First-principles data

| Compound | Symmetry | System | Method | Remark | Conduction band minimum below the vacuum level [eV] | expt. |
|---|---|---|---|---|---|---|
| W2Mo3S4Se6 | Cm | sheet, 2 layers | r2SCAN+D3(BJ) | doubtful | 4.02 | - |
| Cd₂In₂O₅(112̄0) slab | R3m, no. 160 | 7.1 Å thick | DFT-HSE06 | - | 4.59 | - |
| KTiPSe₅(001) slab | C2/m, no. 12 | 13.1 Å thick | DFT-r2SCAN | - | 4.58 | - |
| MgGa₂Te₄(101) slab | I4̄2m, no. 121 | 16.1 Å thick | DFT-r2SCAN | - | 4.30 | - |
| SrSbO₂Cl(110) slab | P2₁/m, no. 11 | 10.5 Å thick | DFT-HSE06 | - | 2.39 | - |
| CsBeF₃(001) slab | P2₁2₁2₁, no. 19 | 12.9 Å thick | HISS+SOC | - | 0.42 | - |
| K₂NaNbSe₄ | - | (100)-oriented film, thickness ≈ 12 Å, indices referred to the ordered cell, S substituted for the outermost Se | DFT (LDA) | - | 4.02 | - |
| astatine | - | 2D form | DFT-r2SCAN | - | 5.11 | - |
| alumina(001) slab | C2/c, no. 15 | 11.6 Å thick | optPBE-vdW | - | 2.76 | Al2O3 (amorphous): electron affinity 3 eV |
| Zr₃Se₄Te₂ | C2/m, no. 12 | 2D form, number of layers: 2 | r2SCAN+D3(BJ) | - | 5.09 | - |
| In3GaPSb3 | Cm | (010) surface, 4.4 Å film | DFT-PBEsol | - | 3.72 | - |
| KZnSb | P-6m2 | (11-20) surface, 11.2 Å film | r2SCAN+SOC | - | 2.79 | - |
| tetragonal calcium chloride(101) slab | - | 6.9 Å thick | vdW-DF | - | 2.18 | - |
| RbSrCl₃(001) slab | Pnma, no. 62 | 7.6 Å thick | DFT-HSE06 | - | 1.75 | - |
| Sn₂S₃Se | - | 2D form | DFT-PBEsol | - | 5.28 | - |
| Ga₂AlNP₂(100) slab | I4̄m2, no. 119 | 5.5 Å thick | HISS | - | 4.46 | - |
| WMoSSe₃ | Pmc2₁, no. 26 | 2D form, number of layers: 2 | TASK | doubtful | 4.03 | - |
| Sr₂CaBN₃(110) slab | P4/mmm, no. 123 | 13.0 Å thick | HISS | - | 1.20 | - |
| CdZn₂S₃(101̄0) slab | P31m, no. 157 | 11.7 Å thick | DFT-PBEsol | - | 3.92 | - |
| SrB2C2 | P4/mbm | (100) surface, 8.1 Å film | DFT-HSE06 | - | 3.03 | - |
| MgPbF6 | R-3 | (11-20) surface, 8.0 Å film | DFT-PBEsol | - | 6.65 | - |
| magnesium tin nitride(110) slab | I4̄2d, no. 122 | 8.5 Å thick | DFT-PBEsol | - | 4.47 | - |
| PtOF₂ | Pca2₁, no. 29 | 2D form, number of layers: 2 | DFT-r2SCAN | - | 8.18 | - |
| KAgSe(100) slab | P4/nmm, no. 129 | 8.9 Å thick | DFT-PBEsol | - | 2.85 | - |
| VPt₃S₂Se₆ | Pm, no. 6 | 2D form, 1-layer-thick film | HSE12s | - | 5.04 | - |
| Ge₂Bi₂Se₅(010) slab | Cm, no. 8 | 8.6 Å thick | DFT-r2SCAN | - | 4.34 | - |
| Pt2Se3Te | C2/m | sheet, 2 layers | DFT (LDA) | - | 4.80 | - |
| In₅AsSb₄(010) slab | Cm, no. 8 | 6.8 Å thick | DFT-PBEsol | - | 4.49 | - |
| InAl₃As₃Sb(112̄0) slab | P3m1, no. 156 | 10.4 Å thick | GAM | - | 3.62 | - |
| PbSnTe₂(112̄0) slab | R3m, no. 160 | 8.8 Å thick | DFT-HSE06 | - | 3.54 | - |
| MgZnS2 | Pmc21 | (010) surface, 13.5 Å film | DFT-PBEsol | - | 3.48 | - |
| Cs2KNiF6 | Fm-3m | (110) surface, 6.3 Å film | DFT-HSE06 | - | 3.78 | - |